Q: What does AM05 give for PbZnTe2 [P-4m2] (remark: doubtful: the gap is so narrow that the bands may be inverted)?
A: The m_e* is 0.23 mₑ.

Task: estimate the DFT (PBEsol) result for ordered Ga0.5Al1.5O3 [R3] (uniaxial strain ∥ [11-20]: -1%).
Answer: m_e* 0.38 mₑ

Task: estimate the PW91 result for ordered Cs0.5Li1.5S [P-3m1] (+2% biaxial strain parallel to (0001)).
Answer: m_e* 0.44 mₑ

Q: What does DFT (PBEsol) give for LiAlTi2O6 [Pmm2] (remark: doubtful: the cells may differ in a second way, such as a distortion that only some of them made, so their differences needn't come from the stated change)?
A: The m_e* is 1.98 mₑ.